Computed values

Q: What does r2SCAN give for Na3BiCr2S6 (C2/m)?
A: The me* at 8° from [101] is 0.90 m_e, the me*[010] is 1.4 m_e and the me* at 12° from [10−1] is 5.9 m_e.

Task: estimate the r2SCAN result for K2Mo3As4O20 (C2/c).
Answer: me*[010] 3.6 m_e, electron mass in a direction 10° away from the perpendicular to the b–c plane 5.9 m_e and electron effective mass along a direction 10° from [001] 16 m_e

Q: What does r2SCAN+rVV10 give for Sr2GeSe3 (C2/c)?
A: The me*[010] is 0.30 m_e, the me*[001] is 0.45 m_e and the effective electron mass along a* is 3.1 m_e.

Q: What does r2SCAN+rVV10 give for La2CdCl8 (C2/m)?
A: The electron effective mass along a direction 6° from [001] is 15 m_e and the electron mass in a direction 6° away from the perpendicular to the b–c plane is 46 m_e.

Q: What does r2SCAN+rVV10 give for CsCuScBr6 (P1)?
A: The me* at 7° from [110] is 2.8 m_e, the me* at 17° from [1−11] is 6.5 m_e and the me* (18° from c*) is 30 m_e.

Q: What does r2SCAN+rVV10 give for Tl3Pb2NpS6 (C2/m)?
A: The me*[010] is 2.5 m_e, the me* (11° from c*) is 3.7 m_e and the electron effective mass in a direction tilted 11 degrees from the a axis is 9.5 m_e.

Task: estimate the r2SCAN result for Ba3NpHf2O9 (P-3m1).
Answer: me*[001] 14 m_e

Task: estimate the r2SCAN+rVV10 result for C10H10Cl2N6O2Zn (P21/m).
Answer: me*[010] 1.9 m_e and me*[001] 2.1 m_e

Task: estimate the r2SCAN result for delta-Ho2S3.
Answer: me*[010] 0.34 m_e, electron mass in a direction 4° away from the perpendicular to the b–c plane 0.83 m_e and electron effective mass along a direction 4° from [001] 2.5 m_e

Q: What does r2SCAN give for C-type RhP3O9 (Cc)?
A: The me*[010] is 15 m_e, the electron mass in a direction 6° away from the perpendicular to the b–c plane is 19 m_e and the electron effective mass along a direction 6° from [001] is 36 m_e.

Q: What does r2SCAN give for LuGa(BO3)2 (R-3)?
A: The mn* parallel to the (001) plane is 0.52 m_e and the me*[001] is 0.99 m_e.

Q: What does r2SCAN+rVV10 give for AgUCl6 (C2/m)?
A: The electron m* (∥ a) is 23 m_e and the me*[010] is 41 m_e.

Task: estimate the r2SCAN+rVV10 result for C5H3BrO2 (Pna21).
Answer: me*[001] 2.1 m_e, me*[010] 4.2 m_e and electron m* (∥ a) 9.4 m_e

Q: What does r2SCAN+U give for KMoP2O7 (P21/c)?
A: The me*[010] is 21 m_e, the electron mass in a direction 3° away from the perpendicular to the b–c plane is 21 m_e and the electron effective mass along a direction 3° from [001] is 39 m_e.

Q: What does r2SCAN+U+rVV10 give for C3H7NNiO7 (P212121)?
A: The me*[010] is 6.0 m_e, the me*[001] is 12 m_e and the electron m* (∥ a) is 38 m_e.

Q: What does r2SCAN+U+rVV10 give for LiTl2TiCl6 (C2/m)?
A: The me*[010] is 2.8 m_e, the electron effective mass in a direction tilted 2 degrees from the a axis is 24 m_e and the me* (2° from c*) is 27 m_e.